DFT (PBEsol) run on NaBaAs in F-43m finished: ε(0) = 11.2
DFT (PBEsol) run on magnesium cadmium zinc telluride (Mg2Cd3ZnTe6) in C222 (remark: doubtful) finished: ε(0) = 10.2